low-density non-crystalline InGaZnO₄ (mass density 4.75 g/cm³), Ga atom (bonded to 4 O at 1.81 to 1.87 Å), no defects, quench #2 by LAK on r2SCAN geometries (remark: such values missed their lab check; a learned potential made the glass) → C_Q (e²qQ/h) of ⁷¹Ga 15.4 MHz